DFT results

Task: estimate the r2SCAN + T-matrix and Boltzmann transport result for a titanium dopant on a silicon site ($\mathrm{Ti_{Si}}$) in zinc-blende CSi (neutral, 1e20 defects/cm³) (remark: this method missed its lab check; may not be converged in the phonon mesh).
Answer: 200 K lattice thermal conductivity 435 W/m-K, 400 K lattice thermal conductivity 213 W/m-K and 600 K lattice thermal conductivity 145 W/m-K